Formula; System; Theory; Si-Ge WBO (bond to leaving group); Intrinsic atomic orbital (IAO) charge on the Si center [e]; IAO atomic charge on the departing Ge atom [e]
intermediate in aqueous H₂SO₅ oxidation of the Si-Ge bond in the Si(GeH₃)₂(OH)-GeH₃ SiGe cluster model; "3 further explicit waters, etchant at 1 mol/L, its parts already together, multistep oxidation; at this point: adduct"; ωB97M-V/SMD//B3LYP-D4; 0.96; 0.53; 0.24